{"compound": "La3In5O12", "space_group": "Ia-3d, #230", "method": "DD-r2SCANH with spin-orbit coupling", "computed band gap [eV]": 4.6}
{"compound": "Ni4In2RhSbO12", "space_group": "R3, #146", "method": "DFT (r2SCAN)", "energy above competing phases [meV/atom]": 79, "states at Fermi level [per eV per atom]": 0.19}